DFT results

Calculations on NiSiYb2 in Amm2 with DFT-PBE yield a V/N of 22 Å3/atom.
With DFT-r2SCAN, we obtain for CsS2Tb in R-3m a theoretical density of 5.04 g/cm³ and an E_compound − E_competing phases of -143 meV per atom.
With DFT-PBE, we obtain for EuGa in C2/m a maximum magnetic moment on an individual atom of 6.80 μ_B, a net magnetization of 0.00 T, a modulus of the electron spin polarization P(E_F) of 0.0 % and a FM stabilisation energy against the most favourable competing order of -6 meV per magnetic atom.
Calculations on AgNO2 (silver nitrite) in Imm2 with DFT-r2SCAN yield a net magnetization of 0.0 μ_B/atom.
Calculations on LaMgBeH7 in P1 with DFT-r2SCAN yield a formation energy of -0.3 eV per atom.
Calculations on KNi5Sb2 in R-3m with r2SCAN+rVV10 (remark: the magnetic order is undecided) yield a net magnetization of 0.1 μ_B/atom.
Calculations on Hf2O6RaSr in Cmmm with DFT-r2SCAN yield a formation energy of -3.6 eV per atom.
With DFT-HSE06, we obtain for CuKS2Zn in I-4m2 a calculated band gap of 2.6 eV.
With DFT-PBE, we obtain for LaTe2 (lanthanum ditelluride) in P-62m a formation energy of -1.2 eV per atom.
With DFT-r2SCAN, we obtain for Hg4CdS5 in P3221 a formation energy of -0.3 eV per atom.
Calculations on Ta2ON2 in Pnma with DFT-r2SCAN yield a net magnetization of 0.0 μ_B/atom.
Calculations on H2PtRb2 in I4/mmm with DFT-r2SCAN yield a net magnetization of 0.0 μ_B/atom.
With DFT-r2SCAN, we obtain for O4Pa2S in R-3m a theoretical density of 8.59 g/cm³, an E_compound − E_competing phases of 68 meV per atom and a cohesion energy of 7.26 eV per atom.
Calculations on TlBaI3 in R3c with HSEsol yield a calculated minimum direct band gap of 4.12 eV, a theoretical density of 4.82 g/cm³ and an E_compound − E_competing phases of 49 meV per atom.
With DFT-r2SCAN, we obtain for Be2FeO3 in Cm a V/N of 8 Å3/atom.
With DFT-r2SCAN, we obtain for CHfTi8 in P63/mmc a calculated band gap of 0.0 eV.